DFT results

We ran PBEsol on Pb$_{2}$SnSi$_{5}$ in Cm and found that its bulk modulus is 59 GPa.
When TiPdZnAl in F-43m is calculated with HSE06, the bulk modulus is 142 GPa.
When HgIn$_{2}$LaSi in I4mm is calculated with PET-OMat-S (machine-learned potential), the bulk modulus is 50 GPa.
When W3Ir5 in Amm2 is calculated with PBEsol, the bulk modulus is 374 GPa.
When Ta$_{2}$ZrSiC$_{2}$ in P6$_{3}$mc is calculated with MACE-MPA-0 (machine-learned potential), the bulk modulus is 233 GPa.
When InCuBaSi$_{2}$ in I-4m2 is calculated with PET-OMat-S (machine-learned potential), the bulk modulus is 62 GPa.
We ran MACE-MPA-0 (machine-learned potential) on LaNiGe2Si in I4mm and found that its bulk modulus is 97 GPa.
When TiAg$_{3}$KSe$_{4}$ in P-43m is calculated with PET-OMat-S (machine-learned potential), the bulk modulus is 29 GPa.
We ran PET-OMAD-S (machine-learned potential) on Pt$_{4}$ScY$_{3}$Sb$_{4}$ in P-43m and found that its bulk modulus is 105 GPa.
When In$_{3}$NP$_{2}$ in Imm2 is calculated with PET-OMAD-S (machine-learned potential), the bulk modulus is 80 GPa.
We ran PBEsol on HfZrZnAg in P4mm and found that its bulk modulus is 119 GPa.
When TaTl$_{2}$KO$_{4}$ in Cm is calculated with PBEsol, the bulk modulus is 22 GPa.
When In$_{2}$Al$_{5}$As$_{6}$Bi in R3m is calculated with PET-OMAD-S (machine-learned potential), the bulk modulus is 58 GPa.
When InAlLa$_{2}$O$_{6}$ in P2$_{1}$/c is calculated with MACE-MPA-0+D3(BJ) (machine-learned potential), the bulk modulus is 172 GPa.
When Cd2SPo in I-42d is calculated with PET-MAD-S 1.6 (machine-learned potential), the bulk modulus is 46 GPa.
When HgPdSc$_{4}$ in P4/mmm is calculated with PBEsol, the bulk modulus is 79 GPa.
We ran PBEsol on ZnCsAs in P6$_{3}$/mmc and found that its bulk modulus is 34 GPa.
When Hg$_{5}$Se$_{2}$Te$_{3}$ in I-4m2 is calculated with PBEsol, the bulk modulus is 45 GPa.
When SiMoO$_{5}$ in C2/c is calculated with SevenNet-0 (machine-learned potential), the bulk modulus is 64 GPa.
When Ga2Te5 in Cmc21 is calculated with PET-MAD-S 1.6+D3(BJ) (machine-learned potential), the bulk modulus is 20 GPa.
We ran MACE-MPA-0 (machine-learned potential) on TiV3Ru4 in P4/mmm and found that its bulk modulus is 228 GPa.
When In2P2S2Te3Se3 in P1 is calculated with PBEsol, the bulk modulus is 19 GPa.
We ran PBEsol on InTi$_{7}$N$_{2}$ in Fm-3m and found that its bulk modulus is 172 GPa.
When LiNaSe in F-43m is calculated with PET-OMat-S (machine-learned potential), the bulk modulus is 27 GPa.